Computed values

[GGA-PBEsol] Pb4Cd2Se5Te (space group P-3m1, #164), (10-10) face, 11.0 Å thick: IP = 5.07 eV
[rev-vdW-DF2] AlIn2Se3 (space group P1, #1), nanosheet, 2-layer stack: IP = 5.85 eV
[GGA-PBEsol] AgSbS2 (space group P2/c), (100) surface, 9.8 Å film: IP = 5.25 eV
[r²SCAN] Ca2BN2F (space group Pnma, #62), (001) face, 9.9 Å thick: IP = 4.54 eV
[rVV10] TiP2S6 (space group R3), sheet, 1 layer: IP = 6.51 eV
[r²SCAN+D3(BJ)] Ba2ThAg2Se5 (space group C2/m, #12), (100) face, 6.3 Å thick: IP = 3.80 eV
[GGA-PBEsol] GaAl2N2P (space group P3m1, #156), (11-20) face, 6.7 Å thick: IP = 5.07 eV
[r²SCAN+SOC] ZnWO4 (zinc tungstate) (space group P21/c, #14), (010) face, 4.7 Å thick: IP = 7.50 eV